Calculated properties

With HSE06 + spin-orbit coupling, we obtain for GaSb/InAsSb (Sb fraction 0.375), strained to InAs (001) (remark: a layer has next to no gap) an electron barrier from the first layer into the second of -0.759 eV, a hole barrier from the first layer into the second of 0.171 eV, a calculated first layer's gap of 0.610 eV and a calculated second layer's gap of 0.022 eV. With HSE06 + spin-orbit coupling, we obtain for MgSeTe (Te fraction 0.1875)/Hg0.625Cd0.375S0.875Te0.125, strained to InP (001) an electron barrier from the first layer into the second of -1.905 eV, a hole barrier from the first layer into the second of -0.415 eV, a calculated first layer's gap of 2.869 eV and a calculated second layer's gap of 0.548 eV. With HSE06 + spin-orbit coupling, we obtain for Si0.40625Ge0.59375/Si0.8125Ge0.1875 on Si(001) an electron barrier from the first layer into the second of -0.155 eV, a hole barrier from the first layer into the second of 0.422 eV, a calculated first layer's gap of 0.713 eV and a calculated second layer's gap of 0.980 eV. With HSE06 + spin-orbit coupling, we obtain for GaAs/GaPSb (Sb fraction 0.4375), strained to GaAs (001) an electron barrier from the first layer into the second of 0.356 eV, a hole barrier from the first layer into the second of -0.317 eV, a calculated first layer's gap of 1.304 eV and a calculated second layer's gap of 1.343 eV. With HSE06 + spin-orbit coupling, we obtain for GaAs/Al0.75Ga0.25As0.875P0.125, strained to GaAs (001) an electron barrier from the first layer into the second of 0.166 eV, a hole barrier from the first layer into the second of 0.483 eV, a calculated first layer's gap of 1.304 eV and a calculated second layer's gap of 1.954 eV. With a dielectric-dependent hybrid + spin-orbit coupling, we obtain for La0.5Bi0.5InO3/PbHfO3 on SrZr0.75Ge0.25O3(001) (remark: this method failed a lab check: barrier for electrons) an electron barrier from the first layer into the second of -0.476 eV. With HSE06 + spin-orbit coupling, we obtain for GaAs/In0.0625Ga0.9375As0.75P0.25, strained to GaAs (001) an electron barrier from the first layer into the second of 0.051 eV, a hole barrier from the first layer into the second of 0.075 eV, a calculated first layer's gap of 1.304 eV and a calculated second layer's gap of 1.430 eV. With HSE06 + spin-orbit coupling, we obtain for CdS/GaAsSb (Sb fraction 0.375), strained to GaAs0.625Sb0.375 (110) (remark: this method failed a lab check: barrier for electrons) an electron barrier from the first layer into the second of 0.386 eV. Calculations on GaN/In0.25Al0.375Ga0.375N, strained to GaN (0001) with HSE06 + spin-orbit coupling yield an electron barrier from the first layer into the second of -0.260 eV, a calculated first layer's gap of 3.223 eV and a calculated second layer's gap of 2.917 eV. With HSE06 + spin-orbit coupling, we obtain for In0.5625Al0.4375As/In0.875Ga0.125As0.625P0.375 on InP(110) an electron barrier from the first layer into the second of -0.408 eV, a hole barrier from the first layer into the second of -0.137 eV, a calculated first layer's gap of 1.299 eV and a calculated second layer's gap of 0.754 eV. Calculations on β-Al0.75In0.5Ga0.75O3/β-Ga2O3, strained to β-Al0.75In0.5Ga0.75O3 (001) with a dielectric-dependent hybrid + spin-orbit coupling yield an electron barrier from the first layer into the second of -0.150 eV, a calculated first layer's gap of 4.942 eV and a calculated second layer's gap of 4.797 eV. Calculations on InPSb (Sb fraction 0.125)/InP, strained to InP (001) with HSE06 + spin-orbit coupling yield an electron barrier from the first layer into the second of 0.095 eV, a hole barrier from the first layer into the second of 0.364 eV, a calculated first layer's gap of 0.925 eV and a calculated second layer's gap of 1.384 eV. With HSE06 + spin-orbit coupling, we obtain for InSb/MgTe on InSb(110) (remark: this method failed a lab check: barrier for electrons) an electron barrier from the first layer into the second of 1.314 eV. With a dielectric-dependent hybrid + spin-orbit coupling, we obtain for β-AlGaO3/β-(Al0.625Ga0.375)2O3, strained to β-(Al0.625Ga0.375)2O3 (010) an electron barrier from the first layer into the second of 0.213 eV, a calculated first layer's gap of 6.453 eV and a calculated second layer's gap of 6.737 eV. Calculations on AlAs0.0625P0.875Sb0.0625/ZnSTe (Te fraction 0.25), strained to GaAs (110) with HSE06 + spin-orbit coupling (remark: this method failed a lab check: barrier for electrons) yield an electron barrier from the first layer into the second of 0.047 eV. Calculations on Al0.5Ga0.5P/In0.1875Al0.625Ga0.1875P on AlP(001) with HSE06 + spin-orbit coupling yield an electron barrier from the first layer into the second of -0.100 eV, a hole barrier from the first layer into the second of 0.010 eV, a calculated first layer's gap of 2.211 eV and a calculated second layer's gap of 2.120 eV.